MeNH2 adsorbed on Ru(0001), with a full layer of H in fcc hollows, coverage 0.99 per nm², intact by r2SCAN+rVV10 → net atoms-in-molecules (Bader) charge on the adsorbate 0.16 e, change in surface work function due to the adsorbate -1.01 eV